PET-OMat-S (machine-learned potential) predicts that ZrTa₃Zn₂ (space group Fmm2) (remark: without LO-TO splitting) has a highest optical phonon frequency at Γ of 274 cm-1.

GGA-PBEsol predicts that Pt2CuAg5 (space group I4/mmm) has an atomic volume of 15.5 Å3/atom.